- Ge4NbSc (I422, No. 97): PBEsol density of states within about 0.2 eV of the Fermi energy 0.392 states/eV per atom
- BiInPd2 (Pmn21, No. 31), at the lattice parameters of Pd2InSb: LDA density of states within about 0.2 eV of the Fermi energy 0.308 states/eV per atom
- NbO6Sr2Ti (P4/mmm, No. 123), under uniaxial strain of +1.6% in the [001] direction: r2SCAN density of states within about 0.2 eV of the Fermi energy 0.196 states/eV per atom
- HfSi (Cmmm, No. 65): PBEsol density of states within about 0.2 eV of the Fermi energy 0.475 states/eV per atom
- body-centered cubic Pb: r2SCAN+D3(BJ) density of states within about 0.2 eV of the Fermi energy 0.559 states/eV per atom, mean Fermi speed 13.92 10⁵ m/s
- TiTa (Cmmm), +1.2% uniaxial strain along [100]: PBEsol+SOC density of states within about 0.2 eV of the Fermi energy 1.795 states/eV per atom, mean Fermi speed 3.332 10⁵ m/s
- BiMn2SbYb (P3m1, No. 156), under uniaxial strain of +0.8% in the [0001] direction: PBEsol (remark: doubtful) density of states within about 0.2 eV of the Fermi energy 0.271 states/eV per atom
- AgAu3Cd3Co (P4mm, No. 99), under uniaxial strain of -0.8% in the [001] direction: PBE density of states within about 0.2 eV of the Fermi energy 0.557 states/eV per atom, spin polarization ratio near the Fermi energy -47.81 %, maximum spin magnetic moment on a single atom 1.511 μB, elastic strain energy 0.117 meV per atom, stress along the uniaxial loading direction (positive for tension) -0.241 GPa
- InS2Se2V (P-6m2, No. 187): optB88-vdW density of states within about 0.2 eV of the Fermi energy 0.663 states/eV per atom, spin polarization ratio near the Fermi energy -34.92 %, maximum spin magnetic moment on a single atom 0.596 μB
- Mo2Rh3 (P-3m1, No. 164), under 20 GPa: PBE density of states within about 0.2 eV of the Fermi energy 1.182 states/eV per atom
- rhombohedral Sb (R-3m), at 0.5 GPa: PBE (remark: doubtful: the k-mesh, or the interpolation on it, may be too coarse) density of states within about 0.2 eV of the Fermi energy 0.063 states/eV per atom
- Cu (Fm-3m, No. 225): WC density of states within about 0.2 eV of the Fermi energy 0.298 states/eV per atom, mean Fermi speed 10.88 10⁵ m/s